Computed values

Calculations on Mn substituting for La in A-La2O3 (net spin 4 μB at charge 0 and 5 μB at charge -1) with DD-r2SCAN (remark: the host also self-traps holes; such values missed their lab check) yield a vertical optical emission energy, defect to valence band, charge -1 before capture of 0.72 eV and a vertical optical transition energy for hole ionization at q = 0 of 5.17 eV.

With PBEsol ΔSCF on r2SCAN+rVV10 geometries, we obtain for a C atom (in C5HF6O2; bonded to 3 F and C; C-F 1.33 to 1.35 Å, C-C 1.52 Å) of reacted hexafluoroacetylacetone (enol) (split into C5HF6O2 (on Si) and H (on O)) on dehydrated amorphous SiO2 with strained, exposed Si sites and 1.4 free OH/nm² (coverage 0.69 per nm²) (remark: its lab check passed, but had no case like this; one small patch, and a learned potential made the glass; the surface is metastable, as it has a lower form; other products may be lower) a C 1s binding energy (referenced to the vacuum level of the adsorbate-free surface, calibrated to one measured line) of 298.20 eV.

Calculations on a free-standing 0.69 nm thick (100) film of TaAs in I41md (4 atomic layers, 300 K, current along [010]) with PBEsol on rescaled r2SCAN geometries (remark: not checked against measurements; very sensitive to the Fermi level) yield a width-normalized ballistic conductance at ΔEF = -0.2 eV of 4.78 G₀/nm, a width-normalized ballistic conductance at ΔEF = -0.1 eV of 3.68 G₀/nm, a width-normalized ballistic conductance at ΔEF = +0.1 eV of 2.29 G₀/nm and a width-normalized ballistic conductance at ΔEF = +0.2 eV of 3.91 G₀/nm.

Calculations on CH3C(O)O* + O* -> CH2C(O)O* + OH* on Mo (110) with RPBE//rev-vdW-DF2 (remark: not checked against measurements) yield an energy of reaction with all species adsorbed separately of 1.03 eV.

Calculations on Cr on Ga's site in zinc-blende GaAs in F-43m (net spin 3 μB at charge 0 and 4 μB at charge -1) with HISS (remark: such values missed their lab check) yield a classical (Franck-Condon) emission energy for radiative electron capture at charge 0 of 1.04 eV, a vertical excitation energy from the defect level to the CBM, initial charge state -1 of 1.34 eV, a vertical optical emission energy, defect to valence band, charge -1 before capture of 0.38 eV and a vertical optical transition energy for hole ionization at q = 0 of 0.68 eV.

With r2SCAN on r2SCAN+rVV10 geometries, we obtain for an O atom (bonded to C, and to Al and Ru of the surface) of intact adsorbed CF3COOH on bare, unpassivated (110) RuAl (coverage 1.00 per nm²) a ground-state q_Bader(O) of -1.28 e, a Bader charge on O in the core-hole state, including the charge of the hole of -0.81 e and an increase in the adsorbate's Bader electron population with the core hole (an overestimate of the charge transfer) of 0.59.

With scalar-relativistic r2SCAN, we obtain for the isolated neutral Zn–Sr diatomic system (lowest electronic state found) an energy separation of the two lowest-lying electronic configurations found at an internuclear distance of 1.5 Å of 0.78 eV, an energy separation of the two lowest-lying electronic configurations found at an internuclear distance of 1.6 Å of 0.63 eV, an energy separation of the two lowest-lying electronic configurations found at an internuclear distance of 1.8 Å of 0.29 eV, an energy separation of the two lowest-lying electronic configurations found at an internuclear distance of 2 Å of 0.05 eV, an energy separation of the two lowest-lying electronic configurations found at an internuclear distance of 2.2 Å of 0.39 eV and an energy separation of the two lowest-lying electronic configurations found at an internuclear distance of 2.4 Å of 0.40 eV.

Calculations on SiHCl3 on Si-terminated tetragonal WSi2(112) with rev-vdW-DF2 yield a ΔZPE_ads of 0.02 eV, a q_Bader(ads) of -0.04 e, a work-function difference between the surface with and without the adsorbate, one adsorbate per 1.24 nm² of -0.31 eV and a highest harmonic wavenumber of the adsorbate of 2235 1/cm.

Calculations on the gas-phase dissociative ionization e⁻ + GaCl2(NEt2) → GaCl2 + NEt2⁺ (rearranged) + 2 e⁻ with ωB97M-V//ωB97X-D3(BJ) (remark: not checked against measurements) yield a 0 K thermochemical threshold energy of 8.20 eV.

Calculations on dissociative electron attachment to gas-phase SiClBr3 yielding SiBr3⁻ + Cl with PBE0-D3(BJ)//ωB97X-D3(BJ) (remark: not checked against measurements) yield a 0 K thermochemical threshold energy of 1.39 eV.

Calculations on an O atom (bonded to 1 In and 3 Zn; 3.26 Å from the defect) at interstitial H (charge +1; as a hydroxyl; nearest metals Zn at 2.4 Å, In at 2.5 Å, Zn at 2.6 Å, In at 2.7 Å and Zn at 2.7 Å) in amorphous oxide of In and Zn in the atomic ratio 1:1 with HSE06 on r2SCAN geometries (remark: such values missed their lab check; a learned potential made the glass; includes a lasting rearrangement of the glass) yield a ¹⁷O C_Q of 1.98 MHz.

With HSE06 ΔSCF, we obtain for a Zn atom (bonded to 4 O at 1.97 to 2.01 Å; 0.3 Å into the amorphous HfO2 from the interface) in a stack of bilayer of a-HfO2 on top of a-InGaZn4O7 (remark: atoms' shifts narrowly missed their lab check; one small model of the interface; includes this model's interface dipole) a Zn 2p core-level shift with respect to the mean binding energy in the a-InGaZn4O7 interior of -0.25 eV.

Calculations on the reaction Ni(EtCp)2* → Ni(cyclo[C(CHCH3)CHCHCHCH])(EtCp)* + H* on Ni-terminated δ-Ni2Si(100) (axes b < a < c) precovered with 22.9 Ni per nm² (1.57 nm² cell) with harmonic transition-state theory on RPBE//rev-vdW-DF2 (remark: may be too fast, as any rise to the separated fragments isn't counted) yield a log10 of the forward rate coefficient in s⁻¹ at 200 °C of 9.5, a log10 of the forward rate coefficient in s⁻¹ at 300 °C of 10.1, a log10 of the forward rate coefficient in s⁻¹ at 400 °C of 10.5 and a log10 of the probability of reaction per surface impingement from the gas at 300 °C of -5.7.

With PBEsol, we obtain for ZrO2 (polar orthorhombic Pca2₁) doped with Ga on 12.5% of the cation sublattice and charge-balanced by vacancies on 3.12% of O sites (stress-free, one quasi-random Zr28Ga4O62 cell) (remark: not checked against measurements; the polar phase is strongly distorted) a computed band gap Eg (counting any defect levels) of 3.8 eV.

With RPBE//rev-vdW-DF2, we obtain for the decomposition step of surface-bound cyclic CH(O)CH2CH2CHCHCH2CH2CH to cyclic CCH2CH2CH(O)CHCH2CH2CH plus adsorbed H on Ru(0001) (remark: not checked against measurements) an energy of reaction with all species adsorbed separately of -0.37 eV.

Calculations on the reaction Mo(cht)(CO)3 → Mo(cht)(CO)2* + CO (Mo(cht)(CO)3 = tricarbonyl(cycloheptatriene)molybdenum) on a-MoO3 surface (4.1 OH nm⁻²) representing the native oxide of molybdenum (1.46 nm² cell, gas at 10 Pa) with transition-state theory on rev-vdW-DF2//r2SCAN+rVV10 (remark: this method missed its lab check on sticking probabilities; an electron probably moves on adsorption; an upper limit; from a constrained structure, not a true saddle; one patch of a glass that a learned potential made; with estimated vibrations) yield a log10(r_net / s⁻¹) per site at 150 °C, competing reactions neglected of -1.0, a log10(r_net / s⁻¹) per site at 250 °C, competing reactions neglected of -0.6, a log10(r_net / s⁻¹) per site at 350 °C, competing reactions neglected of -0.4 and a log10(r_net / s⁻¹) per site at 450 °C, competing reactions neglected of -0.2.